Calculated properties

compound & space group & theory & remark & formation energy per atom [eV/atom] & observed \\
\hline
tetragonal V-Cu compound V$_2$Cu$_3$ & I4/mmm & MACE-MPA-0 (machine-learned potential) & - & 0.11 & - \\
rock-salt silicon carbide & Fm$\bar{3}$m & RPA@r2SCAN & - & 0.47 & SiC (phase not stated): formation enthalpy -65.3 kJ/mol (298 K) \\
Sr3CaAu & Pm-3m & DFT-HSE06 & doubtful: it includes the strain energy of another functional's geometry & -0.28 & - \\
hexagonal lanthanum calcium silicide (LaCaSi$_4$) & P6/mmm & DFT-PBEsol & - & -0.53 & - \\